Calculated properties

Q: What does r²SCAN give for CaPdZn(210) (space group Pnma, No. 62)?
A: The E$_{vac}$ − E$_F$ is 3.20 eV.

Task: estimate the r²SCAN result for Sc$_6$Co$_5$(010) (space group Immm, No. 71).
Answer: E$_{vac}$ − E$_F$ 3.06 eV